Simulation summary

LiScRhBi (F-43m) by r²SCAN → K0 102 GPa
KLaReTcO6 (P-6m2) by HSE → net magnetic moment μ 0.00 Bohr magnetons per atom
MgFe3Ni4Sb4 (P-43m) by r²SCAN → largest atomic magnetic moment 3.32 μB, saturation magnetic polarisation Js 0.00 T, absolute value of the spin polarization at EF 0.00 %, energy of the lowest non-ferromagnetic order relative to the ferromagnetic state -23 meV per magnetic atom
VMn5C2 (P21/m) by r²SCAN → largest atomic magnetic moment 2.78 μB, saturation magnetic polarisation Js 0.00 T, absolute value of the spin polarization at EF 0.00 %
SiP2O7 (C2) by HSE → calculated band-gap energy 8.15 eV
BaAuAs (P63/mmc), (10-11) surface by r²SCAN → specific surface energy 0.68 J m-2
SrLa2Cu3O7 (Pbam) by r2SCAN+U → average volume per atom 12.8 Å³/atom
RbInGeCl6 (P-1) by r²SCAN → enthalpy of formation -1.45 eV per atom
NiO2 (Pnnm) by r2SCAN+U → average volume per atom 9.2 Å³/atom
Nb7B2 (Pmmn) by r²SCAN → average volume per atom 15.1 Å³/atom
IrPtSnSiSb (P21) by r2SCAN+rVV10 → calculated band-gap energy 0.00 eV
GaZr2MoN5 (P1) by r²SCAN → enthalpy of formation -1.19 eV per atom